Task: estimate the r2SCAN result for the (0001) surface plane of β-Sn3N4 in P63/m, #176 (5.2 Å thick film) (remark: doubtful: it includes the strain energy of another functional's geometry).
Answer: specific surface energy 1.87 J m⁻²